Calculated properties

## bare GaSb(110), etch step (*Sb)2(*SbH)GaCl → the surface without it + GaCl(g) (GaCl leaving; once the site has reacted with 1 HCl), 1.58 nm² cell
r²SCAN+rVV10 results
remark: it's only for a move to another site; the saddle may be that of another motion
length of the shortest of 3 scissile Ga-Sb bonds in the transition-state geometry: 2.93 Å
Ga–Sb separation at the saddle point (longest of 3 bonds broken in the reaction): 5.09 Å
lower bound on the magnitude of the transition-state imaginary frequency: 85 cm^-1